Simulation summary

- As2Se3 [C2/m], S on Se's site, on the 4i site with 3 As neighbours at a mean 2.64 Å: r2SCAN+rVV10 d_min(S–As), q = -2 2.32 Å, distance of the S atom from the lattice site, charge -2 0.28 Å
- α-arsenic telluride, tellurium-site sulfur (S_{Te}), Wyckoff position 4i, 3-fold coordinated by As, average bond length 2.82 Å: DD-RSH-CAM d_min(S–As), q = 0 2.19 Å, distance of the S atom from the lattice site, charge 0 0.42 Å